First-principles data

Calculations on CrPt<sub>5</sub> (space group P4/mmm) with r²SCAN yield a magnetic moment of 0.37 μB per atom.
Calculations on ScZr<sub>4</sub>Al (space group Cmmm) with PET-MAD-S 1.6 (machine-learned potential) (remark: without LO-TO splitting) yield a highest zone-center phonon of 251 cm⁻¹.
With r²SCAN, we obtain for Ti<sub>3</sub>Ga (space group Pm-3m) a density of 5.507 g/cm³, a mean distance to the nearest neighbour of 2.833 Å, a lattice constant a of 4.007 Å and a mean distance from the Ga site to its 12 nearest neighbours of 2.833 Å.
With PET-MAD-S 1.6 (machine-learned potential), we obtain for Au2Ag3 (space group R-3m) (remark: without LO-TO splitting) a highest zone-center phonon of 153 cm⁻¹.
With HSE06, we obtain for MgPd<sub>2</sub>Sb (space group Immm) a density of states within about 0.4 eV of the Fermi level of 0.258 states/eV per atom.
With PET-OMat-S (machine-learned potential), we obtain for CaPd<sub>2</sub>P<sub>4</sub> (space group I4/mmm) a bulk modulus of 96 GPa.
Calculations on Ba<sub>2</sub>Mg<sub>3</sub>CdGe<sub>4</sub> (space group C222) with HISS yield a calculated band gap of 0.00 eV.
Calculations on Co<sub>2</sub>Fe (space group C2/c) ([010] axis strained by +2.4%, remaining dimensions unchanged) with EAM (force field) yield a lowest optical phonon at the zone centre (negative if imaginary) of 119.2 cm⁻¹.
With r²SCAN, we obtain for Pt<sub>5</sub>Cu (space group P4/mmm) a resistivity from phonons at 300 K (in the basal plane) of 13.13 μΩ cm, a resistivity from phonons at 300 K (along c) of 16.72 μΩ cm, an electron-phonon coupling constant λ of 0.579 and an electrons' mean free path at 300 K of 5.409 nm.
Calculations on LaYTe<sub>2</sub>F<sub>2</sub> (space group P2/m) with HSE06 (remark: doubtful: the cell and its end members may not have kept one structure) yield an energy of mixing from LaTeF and YTeF in the R-3m structure of 13.13 meV/atom.
Calculations on LiCuAl<sub>2</sub>Se<sub>4</sub> (space group I-4) with LDA (remark: without LO-TO splitting) yield a highest zone-center phonon of 394 cm⁻¹.
Calculations on Zr3C2Si (space group P63/mmc) with PBEsol yield an elastic constant C33 of 316.7 GPa, an elastic constant C44 of 141.8 GPa, a Poisson's ratio (Hill average) of 0.216, a longitudinal speed of sound in a polycrystal of 7.546 km/s, a transverse speed of sound in a polycrystal of 4.541 km/s and an elastic Debye temperature of 608.6 K.
Calculations on Ga<sub>4</sub>AlP<sub>4</sub>Sb (space group Imm2) with B1WC yield a calculated band gap of 1.51 eV.
Calculations on AuAgIn<sub>3</sub>Sn (space group Pmm2) with GAM yield a density of states within about 0.2 eV of the Fermi level of 0.413 states/eV per atom.
Calculations on Hg<sub>2</sub>Zn<sub>5</sub>S<sub>5</sub>Te<sub>2</sub> (space group R3m) with PBEsol yield a volume of 23.3 Å³ per atom.
With B3PW91, we obtain for YSbV<sub>2</sub>O<sub>8</sub> (space group P2) a calculated smallest direct gap of 4.058 eV.
With PBEsol, we obtain for AuSnAs (space group R3m) a bulk modulus of 48 GPa.
With PET-MAD-S 1.6 (machine-learned potential), we obtain for Ti<sub>2</sub>TaGe<sub>6</sub> (space group C222) a bulk modulus of 118 GPa.
With HSE06, we obtain for Hf<sub>2</sub>CuH<sub>2</sub> (space group I4/mmm) (in the Hf<sub>2</sub>PdH<sub>2</sub> lattice) a density of states within about 0.2 eV of the Fermi level of 0.423 states/eV per atom.
With HSE06, we obtain for Cd<sub>3</sub>Zn<sub>3</sub>S<sub>2</sub>Se<sub>4</sub> (space group P3m1) a calculated band gap of 1.75 eV.
With HSE06, we obtain for Eu<sub>2</sub>NiPdZn<sub>2</sub>Al<sub>4</sub> (space group Amm2) a formation energy of -0.47 eV per atom.
Calculations on TiCoGe (space group P-62m) (+2.4% biaxial strain parallel to (0001)) with PBEsol yield a lattice constant a of 6.232 Å, a lattice constant c of 3.610 Å, a density of 7.360 g/cm³, a mean distance to the nearest neighbour of 2.449 Å, a shortest distance from Ti to its first shell of neighbours of 2.593 Å and a longest distance from Ti to its first shell of neighbours of 3.223 Å. Measurements on unstrained TiCoGe (Fe2P type, hexagonal, P-62m) find a = 6.222, c = 3.727 Å (X-ray diffraction).
With r²SCAN, we obtain for ScNbMn<sub>2</sub> (space group P4/mmm) a density of states within about 0.2 eV of the Fermi level of 1.197 states/eV per atom, a mean Fermi velocity of 2.597 10⁵ m/s, a spin polarisation near the Fermi level of -37.65 % and a largest spin moment on one atom of 3.397 μB.
Calculations on Sc3AuIn2 (space group P4/mmm) with PBEsol (remark: without LO-TO splitting) yield a highest zone-center phonon of 221 cm⁻¹.
With HSE06, we obtain for La2Al2Se3S (space group Pm) a density of 5.311 g/cm³, a mean distance to the nearest neighbour of 2.663 Å, a lattice constant a of 5.913 Å, a lattice constant b of 4.101 Å, a lattice constant c of 7.745 Å and a β of the conventional cell of 90.03 °.
With PBEsol, we obtain for Fe₂ErSi₂ (space group I4/mmm) (+1% biaxial strain parallel to (001)) a magnetic moment of 0.64 μB per atom.
With BLYP, we obtain for RuPtP (space group F-43m) a calculated band gap of 0.00 eV.
Calculations on Hg<sub>6</sub>S<sub>3</sub>Se<sub>2</sub>Te (space group P3m1) with MACE-MPA-0 (machine-learned potential) yield a shear modulus (Hill average) of 13.03 GPa, a Young's modulus (Hill average) of 35.37 GPa, an elastic constant C11 of 58.72 GPa, an elastic constant C12 of 34.48 GPa, an elastic constant C13 of 28.67 GPa and an elastic constant C33 of 69.15 GPa.
Calculations on RbNaTl<sub>2</sub>Si<sub>2</sub> (space group P4mm) with HSE06 (remark: doubtful: it includes the strain energy of another functional's geometry) yield a formation energy of 0.24 eV per atom.
Calculations on Mg<sub>2</sub>YAu<sub>2</sub> (space group I4/mmm) with LAK yield a formation energy of -0.62 eV per atom.
Calculations on RbTaF<sub>6</sub> (space group Fm-3m) with PET-MAD-S 1.6+D3(BJ) (machine-learned potential) yield a formation energy of -3.50 eV per atom.
With r2SCAN+SOC, we obtain for Ti<sub>2</sub>Au (space group I4/mmm) a formation energy of -0.40 eV per atom.